Simulation summary

r2SCAN with semicore states gives a Ga atom (bonded to 4 O at 1.80 to 1.91 Å) (the lower in coupling of 2 such) in amorphous mixed oxide of indium, gallium and zinc in the atomic proportions 2:3:1 (pristine, quenched model 4) (remark: such values missed their lab check; a learned potential made the glass) a ⁷¹Ga quadrupolar coupling constant C_Q of -18.1 MHz.

r2SCAN on r2SCAN+rVV10 geometries predicts that a free-standing (011) slab of polar orthorhombic (Pca21) Hf₀.₅Zr₀.₅O₂ with 8 cation layers (polar c axis, alternating Hf/Zr planes, 1 × (O → NH) per 37 Å² surface cell on each side) (remark: not checked against measurements) has a polymorph energy of the bulk from which the slab was cut, measured from the monoclinic (P21/c) bulk of 54.6 meV per cation.